crystal & symmetry & system & theory & closest tantalum–nitrogen distance, charge state +5 [angstrom] & closest tantalum–boron distance, charge state 0 [angstrom] & closest tantalum–boron distance, charge state -1 [angstrom] & closest tantalum–boron distance, charge state -2 [angstrom] \\
\hline
monoclinic Al$_7$BN$_8$ & Cm & interstitial Ta atom (Ta$_{\mathrm{i}}$), alloy with ordered site occupancies & DD-RSH-CAM & 1.84 & 1.93 & 1.91 & 1.95 \\